Computed values

1. tetragonal SnHfGe₂ (tin hafnium germanide) [#115]: PET-OMat-S (machine-learned potential) formation energy 0.27 eV/atom
2. Zn2Cd2SSeTe2 [Pmm2]: r2SCAN formation energy -0.65 eV/atom
3. tetragonal HfZrS₄ (hafnium zirconium sulfide) [#115]: PBEsol formation energy -1.41 eV/atom
4. SrPbTi2O6 [I4mm]: PBE formation energy -2.74 eV/atom
5. orthorhombic InGa₂N₃ (indium gallium nitride) [#21]: RPBE (remark: doubtful: it includes the strain energy of another functional's geometry) formation energy -0.21 eV/atom
6. monoclinic niobium(V) oxide (Nb₂O₅) [#10]: PBEsol formation energy -2.75 eV/atom [expt.: formation enthalpy -454 kcal/mol (high-temperature form, 298 K)]
7. monoclinic Sr₄AlVO₈ (strontium aluminum vanadium oxide) [#12]: r2SCAN formation energy -3.10 eV/atom
8. monoclinic YTaCl₈ (yttrium tantalum chloride) [#3]: PET-OMAD-S (machine-learned potential) (remark: doubtful: it includes the strain energy of another functional's geometry) formation energy -1.69 eV/atom